First-principles data

Formula & Space group & Method & Remark & Volume [Å³/atom] \\
\hline
CoNi3 & I4/mmm & HSE06 & doubtful: the cell isn't fully relaxed & 11 \\